Computed values

- NO adsorbed on amorphous SiO2 with 4.1 Si-CH3 per nm², coverage 0.69 per nm², intact: HSE06-D3//r²SCAN+rVV10 (remark: not checked against measurements; one small patch, and a learned potential made the glass; at best metastable, as a reacted form is lower in r2SCAN+rVV10) adsorption energy (negative if bound) -0.21 eV
- amorphous InGaZnO<sub>4</sub>, O atom (neighbours Ga at 1.84 Å (which has 4 O), Ga at 1.87 Å (5 O), In at 2.09 Å (5 O); 2.75 Å from the defect) at an O vacancy holding one H (charge +1; as H on metal; the missing O was bonded to 1 In, 1 Ga and 1 Zn; nearest metals Ga at 2.0 Å, In at 2.3 Å, Zn at 2.5 Å, Ga at 2.8 Å and Ga at 3.2 Å): DFT-r2SCAN (remark: not checked against measurements; a learned potential made the glass; without the cell's charged background, about 0.2 eV higher per unit of positive charge; with the core hole its sign may differ) O 1s BE shift (initial state only) vs. mean O BE of the defect-free film 0.23 eV, initial-state O 1s core-level binding energy shift relative to the same atom in the defect-free structure 0.37 eV